Computed values

Crystal, Case, Method, Remark, net growth per cycle (GPC) of Si at 100 °C [atoms/nm²], net growth per cycle (GPC) of Ti at 100 °C [atoms/nm²], net growth per cycle (GPC) of Si at 200 °C [atoms/nm²], net growth per cycle (GPC) of Ti at 200 °C [atoms/nm²]
"thermal ALD of Ti5Si3 on Si/Ti-terminated Ti5Si3(0001) from TiF4, then SiCl4, then H2", "doses: 10 Pa for 2 s then 100 Pa for 10 s then 100 Pa for 10 s, with 5 s purges", a mean-field microkinetic model on optB88-vdW//rev-vdW-DF2 (worse than guessing on published processes), "this model missed its lab check; some by-products' volatility is assumed; no growth of Ti5Si3, with solid TiCl3 favoured; that may be false, as this functional puts deposition too far uphill", 0.00, 0.00, -0.068, -0.11